Formula	Space group	Case	Theory	Remark	Result
Cs2RhO3	Immm	-	r2SCAN	the magnetic order is undecided	net magnetization 0.00 μB per atom
Zr3O7	Pmmn, orthorhombic	-	r2SCAN+rVV10	-	formation energy per atom -3.38 eV per atom
Ru2BeO	P3m1, trigonal	-	r2SCAN	-	formation energy per atom -1.33 eV per atom
SrCdSb2O7	Imma	-	G0W0 with the Bethe-Salpeter equation (from r2SCAN)	estimated for the indirect exciton, with the direct one at 3.76 eV	computed G0W0+BSE optical gap 3.67 eV
CsRb2TlAt4	P4/mmm	(110) surface	r2SCAN+rVV10	-	ionization potential 5.00 eV
V2Mn2C3	R-3m, rhombohedral	-	PBEsol	-	bulk modulus B 262 GPa
KBa2RuNb2O9	P2/m, monoclinic	-	r2SCAN	-	bulk modulus B 180 GPa
Cu4Ti3O8	R-3m, rhombohedral	-	r2SCAN	-	net magnetization 0.00 μB per atom
B5C2	Aea2	-	r2SCAN	-	net magnetization 0.00 μB per atom
Th2N2Se (01-11)	P-3m1, trigonal	-	r2SCAN	-	ionization potential 4.69 eV
In2Cr2O7	Cc, monoclinic	-	r2SCAN	-	largest atom-resolved magnetic moment 1.69 μB; magnetization 0.39 T; magnetic energy difference ΔE = E_other − EFM (lowest-energy other order) 13 meV per magnetic atom
Ta2SiO7	P2, monoclinic	-	r2SCAN+rVV10	-	formation energy per atom -3.09 eV per atom
SrCd2O3	Immm	-	r2SCAN	-	V/N 14.3 Å³ per atom
ε-FeSi-type nickel monosilicide (100)	-	no spin	r2SCAN	-	specific surface energy 0.86 J m⁻²
Mn2Fe5GaN8	I4/mmm, tetragonal	-	r2SCAN	-	bulk modulus B 225 GPa
Cu5ScO4	Pmma	-	r2SCAN	-	computed electronic band gap 0.79 eV
ZrO(C2O4)	P4/nmm	-	r2SCAN+rVV10	-	calculated density 3.26 g/cc; decomposition energy ΔEd (compound minus competing phases) 312 meV per atom; cohesion energy 6.35 eV per atom
Nb3Ni2Si3	Cmcm, orthorhombic	-	r2SCAN	-	computed electronic band gap 0.00 eV
ErNi2ScO5	P-1	-	r2SCAN+U	4f moments left out	largest atom-resolved magnetic moment 1.67 μB; magnetization 0.00 T; magnetic energy difference ΔE = E_other − EFM (lowest-energy other order) -51 meV per magnetic atom
Ca3Lu2CrFe4C10	Amm2, orthorhombic	-	PBEsol	-	bulk modulus B 137 GPa
Bi4Sn2Te9	C2/m	no spin	r2SCAN+rVV10	-	calculated density 7.24 g/cc; cohesion energy 2.89 eV per atom; electronic DOS g(EF) 0.241 per eV per atom
BeF2 (beryllium fluoride)	Ia-3d, cubic	-	r2SCAN0	-	computed electronic band gap 11.43 eV
Sr3La3AgCo7O21	R3, rhombohedral	-	r2SCAN	-	net magnetization 0.49 μB per atom
V3SiC2	P63/mmc	-	PBEsol+DMFT at 600 K with a fixed double counting	-	magnetic-ion contribution to the states at the poorer edge of the DMFT gap (0 if there is no gap or a wide band sets it) 0.00 %
Ti2Ni4P3	P21/m	-	r2SCAN+rVV10	-	V/N 11.9 Å³ per atom
pyrochlore Cd2Ru2O7	-	-	r2SCAN	-	bulk modulus B 181 GPa
ScVN2	I41/amd	-	PBEsol+DMFT at 600 K, paramagnetic	-	DMFT mass enhancement 1/Z 2.05; γ_DMFT per f.u. 11.1 mJ/(mol K²); largest single-axis instantaneous local moment from dynamical mean-field theory 1.89 μB; largest dynamically screened local magnetic moment along a single axis in the paramagnetic phase (DMFT) 0.84 μB; PM-state E_gap (DMFT) 0.0 eV
CuFe2O2F4 (103)	P4_2/mnm, tetragonal	-	r2SCAN+rVV10	-	ionization potential 6.74 eV
NaOsSiO5	C2/c, monoclinic	-	r2SCAN	-	rigidity modulus 67 GPa; modulus of elasticity in tension 169 GPa
Zr2GeO6	Pbcn	-	r2SCAN	-	formation energy per atom -3.06 eV per atom
β-strontium bromide	Fm-3m, cubic	-	r2SCAN, harmonic	-	r2SCAN-calculated lowest optical vibrational frequency at Γ (minus sign for imaginary modes) 104 cm^-1; ω_max(Γ) (r2SCAN, no LO-TO splitting) 115 cm^-1; lowest cell-doubling phonon frequency (r2SCAN, negative if imaginary) 35 cm^-1; phonon ω_min (r2SCAN, negative if imaginary, else 0) 0 cm^-1; maximum phonon frequency (r2SCAN) 168 cm^-1; r²SCAN mean phonon frequency 92 cm^-1
Fe2GaB2	I4_1/amd, tetragonal	-	r2SCAN	-	largest atom-resolved magnetic moment 1.56 μB; magnetization 0.77 T; absolute value of the spin polarization at EF 85 %; magnetic energy difference ΔE = E_other − EFM (lowest-energy other order) 46.2 meV per magnetic atom